Computed values

compound  case  functional  remark  transition-state energy (relative to the separated reactants) [eV]  activation barrier (from the adsorbed state) [eV]
a-SiO₂ (4.1 OH/nm²)  reaction O-[C4H12NSi]* + HfCp(OMe)3 → O-Hf(C5H5)(OMe)2* + [C4H12NSi]OMe (HfCp(OMe)3 = (cyclopentadienyl)trimethoxohafnium) at a full inhibitor layer of bis(dimethylamino)dimethylsilane (bound by SiMe2(NMe2)2 + H* → SiC4H12N* + C2H7N; 2.1 per nm²), less one molecule per cell,, surface cell area 1.45 nm²  optB88-vdW//r²SCAN+rVV10  not checked against measurements; from a constrained structure, not a true saddle; one patch of a glass that a learned potential made; the reference layer relaxed to a lower form; the slab has a lower form  0.44  1.59